First-principles data

[r2SCAN meta-GGA] GaBa₃N₃HF (Pnma): E_form = -1.2 eV atom⁻¹
[Meep, on r2SCAN with the gap of HSE06] TlGa3Al4I16 (P2): wire grid polarizer contrast ratio at 193 nm = 42.7 dB